Computed values

| Formula | Space group | Case | Method | Magnetic moment [μB per atom] |
|---|---|---|---|---|
| Cr4V2O13 | Fmmm | - | PBE+U | 0.42 |
| Ni4Ge3As9 | Cm | - | DFT (PBE) | 0.00 |
| Fe3SSe2 | P4/nmm | +0.8% biaxial strain in the (001) plane | rev-vdW-DF2 | 0.01 |
| Ti3VO8 | C2/m | -0.75% biaxial strain in the (100) plane | PW91+U | 0.08 |
| WReSe4 | P-6m2 | - | DFT-LDA | 0.00 |
| chromium(III) fluoride (CrF3) | R-3c | FM ordering | hybrid DFT (HSE06) | 0.75 |
| cobalt monosilicide (CoSi) | Pmmn | - | DFT (PBE) | 0.18 |
| Sr3PdVO6 | R-3c | - | PBE+U | 0.00 |
| Mo4Co3 | R3 | under 10 GPa pressure | LAK | 0.62 |
| Ta2CrAg2 | Fmmm | at 7.5 GPa | DFT (r2SCAN) | 0.78 |
| MnCo6Pt | P4/mmm | - | PBE+rVV10L | 1.27 |
| HgFeAl4Se8 | F-43m | (001) plane strained biaxially by +1.5% | DFT (PBEsol) | 0.29 |